antipolar Pbca ZrO2 with a cation-site Si fraction of 6.25% and an uncompensated O-site vacancy fraction of 1.56%, stress-free, one quasi-random Zr30Si2O63 cell / r²SCAN+rVV10 / V/N_cation: 33.47 Å3
o-HfO2 (Pca2₁, polar), (011) film at +1% biaxial strain / r²SCAN+rVV10 / V/N_cation: 33.49 Å3 / mean polar shift of the anions from ideal fluorite positions: 0.279 Å / average biaxial film stress σf (compressive negative): 3.8 GPa
aluminum-doped ZrO2 in the polar Pca2_1 phase, Al on 6.25% of cation sites with compensating V_O on 1.56% of O sites, (001) film at -2% biaxial strain, one quasi-random Zr30Al2O63 cell, lowest unconstrained path found for polarization reversal in 32 formula units / r²SCAN+rVV10 / volume per cation at the transition state: 32.85 Å3 / theoretical electronic band gap (at the transition state): 4.13 eV
P21/c Hf0.5Zr0.5O2 with 3.12% of the cations replaced by Be, charge-balanced by O vacancies at 1.56% site concentration, clamped to the polar phase's (111) plane at -2% biaxial strain, in its own lowest orientation, one quasi-random Zr16Hf15BeO63 cell / r²SCAN+rVV10 (remark: the monoclinic phase is strongly distorted) / V/N_cation: 34.33 Å3 / average biaxial film stress σf (compressive negative): -1.8 GPa
Be-substituted wurtzite Al0.75Sc0.25N, 12.5% on cation sites, with 4.17% of N sites vacant to compensate, stress-free, one quasi-random Al30Sc12Be6N46 cell / r²SCAN+rVV10 / V/N_cation: 22.05 Å3 / c-to-a ratio: 1.549 / mean wurtzite internal parameter u: 0.3923
planar-constrained layered hexagonal phase of GaN with 2.08% of the cations replaced by Mg and 2.08% of the anions by O, stress-free, one quasi-random Ga47MgN47O cell / r²SCAN+rVV10 / V/N_cation: 22.21 Å3 / c-to-a ratio: 1.421
erbium-doped ZrO2 in the polar Pca2_1 phase, Er on 6.25% of cation sites with compensating V_O on 1.56% of O sites, (111) film at -2% biaxial strain, one quasi-random Zr30Er2O63 cell / r²SCAN+rVV10 / V/N_cation: 33.50 Å3 / mean polar shift of the anions from ideal fluorite positions: 0.280 Å / average biaxial film stress σf (compressive negative): -7.6 GPa
wurtzite Al0.83Sc0.17N doped with 2.08% Gd on the cation sites, stress-free, one quasi-random Al39Sc8GdN48 cell, lowest unconstrained path found for polarization reversal in 48 formula units / r²SCAN+rVV10 (remark: 4f levels left out) / volume per cation at the transition state: 22.53 Å3 / axial ratio c/a of the saddle-point configuration: 1.581 / theoretical electronic band gap (at the transition state): 3.56 eV
Ti-substituted Pca2₁ ZrO2, 12.5% of cation sites, stress-free, one quasi-random Zr28Ti4O64 cell, uniform polarization reversal through the tetragonal structure / r²SCAN+rVV10 / volume per cation at the transition state: 33.59 Å3 / theoretical electronic band gap (at the transition state): 3.42 eV
cubic rocksalt (B1) AlN with calcium and tantalum substituting 33.3% and 16.7% of the cations, respectively, stress-free, one quasi-random Al24Ca16Ta8N48 cell / r²SCAN+rVV10 / V/N_cation: 22.52 Å3
cubic rocksalt (B1) GaN with magnesium and titanium substituting 4.17% and 4.17% of the cations, respectively, stress-free, one quasi-random Ga44Mg2Ti2N48 cell / r²SCAN+rVV10 / V/N_cation: 18.75 Å3
AlN in the flat-layer P6_3/mmc-type hexagonal structure (planarity imposed), 16.7% of cation sites occupied by Y, clamped to the wurtzite phase's (0001) plane at -3% biaxial strain, one quasi-random Al40Y8N48 cell / r²SCAN+rVV10 / V/N_cation: 23.51 Å3 / c-to-a ratio: 1.776 / average biaxial film stress σf (compressive negative): -14.7 GPa